Calculated properties

With r2SCAN+rVV10, we obtain for Mg5P2Te2 [P-4m2] a crystal density of 3.03 g/cm³, an energy relative to competing phases of 67 meV per atom and a cohesive energy E_c of 3.19 eV atom⁻¹.
Calculations on Al2ZrS5 (aluminum zirconium sulfide) [Cmcm, No. 63] with r2SCAN+rVV10 yield a crystal density of 2.61 g/cm³, an energy relative to competing phases of 72 meV per atom and a cohesive energy E_c of 4.99 eV atom⁻¹.
Calculations on Y2RuO7 (yttrium ruthenium oxide) [P21, No. 4] with r2SCAN+rVV10 yield a crystal density of 4.63 g/cm³, an energy relative to competing phases of 63 meV per atom and a cohesive energy E_c of 5.89 eV atom⁻¹.
With r2SCAN+rVV10, we obtain for Rb3CaY3Te7 [R3m] a crystal density of 4.75 g/cm³, an energy relative to competing phases of 31 meV per atom and a cohesive energy E_c of 4.19 eV atom⁻¹.
Calculations on Pd5Se [C2/m] with r2SCAN yield a crystal density of 11.00 g/cm³, an energy relative to competing phases of 48 meV per atom, a cohesive energy E_c of 3.93 eV atom⁻¹ and a N(E_F) of 0.80 per eV per atom.
Experimentally, MnScO3 (P63cm) has a density of 4350 kg/m³. Calculations on MnScO3 (manganese scandium oxide) [P63cm, No. 185] with r2SCAN+U yield a crystal density of 4.47 g/cm³ and an energy relative to competing phases of -17 meV per atom.
Calculations on BF6P [Cm, No. 8] with r2SCAN+rVV10 yield a crystal density of 2.15 g/cm³, an energy relative to competing phases of 185 meV per atom and a cohesive energy E_c of 4.49 eV atom⁻¹.
Calculations on NiAu2As2 [P21/c] with r2SCAN+rVV10 yield a crystal density of 11.72 g/cm³, an energy relative to competing phases of 75 meV per atom, a cohesive energy E_c of 3.84 eV atom⁻¹ and a N(E_F) of 0.29 per eV per atom.
With r2SCAN+rVV10, we obtain for PdCrSe3 (palladium chromium selenide) [P3, No. 143] a crystal density of 6.52 g/cm³, a cohesive energy E_c of 3.80 eV atom⁻¹ and a N(E_F) of 0.208 per eV per atom.
As measured, AlF3 (R-3c) has a cohesive energy of 5.35 eV per atom (heats of formation). As measured, AlF3 (trigonal, R-3c) has a density of 3.1 g/cm³. Calculations on AlF3 [P41212] with r2SCAN yield a crystal density of 2.81 g/cm³, an energy relative to competing phases of 230 meV per atom and a cohesive energy E_c of 5.20 eV atom⁻¹.
Calculations on ThScAu2InSn [P3m1] with r2SCAN yield a crystal density of 10.68 g/cm³, an energy relative to competing phases of 76 meV per atom, a cohesive energy E_c of 4.46 eV atom⁻¹ and a N(E_F) of 0.21 per eV per atom.
Calculations on Zr2Ge3 [Immm] with r2SCAN yield a crystal density of 7.16 g/cm³, an energy relative to competing phases of 49 meV per atom, a cohesive energy E_c of 5.28 eV atom⁻¹ and a N(E_F) of 0.21 per eV per atom.
Calculations on Sr3AlWN5 [C2/c] with r2SCAN yield a crystal density of 5.28 g/cm³, an energy relative to competing phases of 57 meV per atom and a cohesive energy E_c of 5.30 eV atom⁻¹.
Calculations on Mn3IrAl2 [Amm2] with r2SCAN yield a crystal density of 8.12 g/cm³, a cohesive energy E_c of 4.44 eV atom⁻¹ and a N(E_F) of 0.40 per eV per atom.
With r2SCAN, we obtain for RbSmGaH7 (rubidium samarium gallium hydride) [P-1, No. 2] a crystal density of 3.18 g/cm³ and an energy relative to competing phases of 55 meV per atom.
With r2SCAN+rVV10, we obtain for LaRuF7 (lanthanum ruthenium fluoride) [P21/c, No. 14] a crystal density of 5.00 g/cm³, an energy relative to competing phases of 3 meV per atom and a cohesive energy E_c of 5.01 eV atom⁻¹.
With r2SCAN+U, we obtain for LuFe2CrO6 (lutetium iron chromium oxide) [P1, No. 1] a crystal density of 6.82 g/cm³ and an energy relative to competing phases of 42 meV per atom.
Experimentally, CoO (NaCl structure, Fm-3m) has a density of 6.438 g/cm³. Calculations on cobalt(II) oxide [Pm-3n, No. 223] with r2SCAN+U yield a crystal density of 4.25 g/cm³ and an energy relative to competing phases of 102 meV per atom.
With r2SCAN, we obtain for Ta3V [Cmmm] a crystal density of 14.37 g/cm³, an energy relative to competing phases of 40 meV per atom, a cohesive energy E_c of 7.15 eV atom⁻¹ and a N(E_F) of 0.79 per eV per atom.
Calculations on PtAu2CrO6 (platinum gold chromium oxide) [Imma, No. 74] with r2SCAN+U yield a crystal density of 10.51 g/cm³, an energy relative to competing phases of 46 meV per atom and a N(E_F) of 0.19 per eV per atom.
Calculations on Ba2Mn2O5 (barium manganese oxide) [Ama2, No. 40] with r2SCAN yield a crystal density of 5.91 g/cm³, an energy relative to competing phases of -21 meV per atom and a cohesive energy E_c of 5.34 eV atom⁻¹.
Calculations on Ni2ReAl [I4/mmm] (no spin) with r2SCAN yield a crystal density of 11.17 g/cm³, a cohesive energy E_c of 5.17 eV atom⁻¹ and a N(E_F) of 1.398 per eV per atom.
With r2SCAN, we obtain for Ba3La2Sb4 (barium lanthanum antimonide) [P41, No. 76] a crystal density of 5.67 g/cm³, an energy relative to competing phases of 34 meV per atom and a cohesive energy E_c of 4.08 eV atom⁻¹.
Calculations on MoPt3P5 (molybdenum platinum phosphide) [P21/c, No. 14] with r2SCAN+rVV10 yield a crystal density of 10.08 g/cm³, an energy relative to competing phases of 119 meV per atom, a cohesive energy E_c of 5.29 eV atom⁻¹ and a N(E_F) of 0.18 per eV per atom.